Computed values

ordered Al0.25Ga0.75P [P-43m]
functional: PBEsol+D3
remark: doubtful: it includes the strain energy of another functional's geometry
E_mix (ref. AlP and GaP, both F-43m): 3.267 meV/atom